K2BaCr2O8 (R-3m) by r2SCAN → ω_max(Γ) without LO-TO splitting 945 1/cm, wavenumber of the most intense infrared absorption band 915 1/cm, fraction of the total IR intensity in the strongest line 61 %, IR intensity of the strongest mode 3273 km/mol per formula unit, total IR intensity per unit volume 26.73 km/mol per Å³
CsKHfCl6 (P-43m) by r2SCAN → ω_max(Γ) without LO-TO splitting 334 1/cm, position of the strongest Raman peak between 120 and 400 cm⁻¹ 164 1/cm, dS/dΩ of the strongest Raman line within 120–400 cm⁻¹ 177.8 10⁻⁹ per cm and steradian, total Raman dS/dΩ (non-LO modes, 120–400 cm⁻¹) 291.8 10⁻⁹ per cm and steradian, integrated intensity of the strongest Raman peak between 120 and 400 cm⁻¹ relative to the whole spectrum 55 %
LiMg2 (I4/mmm) by r2SCAN → ω_max(Γ) without LO-TO splitting 334 1/cm, wavenumber of the softest optical phonon 207 1/cm, r.m.s. frequency √⟨ω²⟩ of the vibrational modes 224 1/cm
LiNbWO6 (R3) by r2SCAN+rVV10 → ω_max(Γ) without LO-TO splitting 978 1/cm, position of the strongest Raman peak between 120 and 400 cm⁻¹ 258 1/cm, dS/dΩ of the strongest Raman line within 120–400 cm⁻¹ 1835.2 10⁻⁹ per cm and steradian, total Raman dS/dΩ (non-LO modes, 120–400 cm⁻¹) 6652.8 10⁻⁹ per cm and steradian, integrated intensity of the strongest Raman peak between 120 and 400 cm⁻¹ relative to the whole spectrum 18 %
LiIO2F2 (Cmcm) by r2SCAN+rVV10 → ω_max(Γ) without LO-TO splitting 863 1/cm, position of the strongest Raman peak between 120 and 400 cm⁻¹ 130 1/cm, dS/dΩ of the strongest Raman line within 120–400 cm⁻¹ 99.0 10⁻⁹ per cm and steradian, total Raman dS/dΩ (non-LO modes, 120–400 cm⁻¹) 188.1 10⁻⁹ per cm and steradian, integrated intensity of the strongest Raman peak between 120 and 400 cm⁻¹ relative to the whole spectrum 7 %
CsAgO2 (Cmcm) by r2SCAN+rVV10 → ω_max(Γ) without LO-TO splitting 594 1/cm, wavenumber of the most intense Raman band 540 1/cm, Raman efficiency of the most intense line above 50 cm⁻¹ 1206.7 10⁻⁹ per cm and steradian, total Raman dS/dΩ (non-LO modes with ω > 50 cm⁻¹) 2056.4 10⁻⁹ per cm and steradian, integrated intensity of the strongest Raman mode normalized to the total spectral area 59 %
NaTl4 (Immm) by r2SCAN → ω_max(Γ) without LO-TO splitting 100 1/cm, wavenumber of the softest optical phonon -11 1/cm
CaWO4 (I41/a) by r2SCAN → ω_max(Γ) without LO-TO splitting 925 1/cm, position of the strongest Raman peak between 120 and 400 cm⁻¹ 333 1/cm, dS/dΩ of the strongest Raman line within 120–400 cm⁻¹ 133.5 10⁻⁹ per cm and steradian, total Raman dS/dΩ (non-LO modes, 120–400 cm⁻¹) 298.5 10⁻⁹ per cm and steradian, integrated intensity of the strongest Raman peak between 120 and 400 cm⁻¹ relative to the whole spectrum 15 %; vs measured: highest zone-centre phonon = 912 cm⁻¹ (scheelite, single crystal, Raman, Ag mode)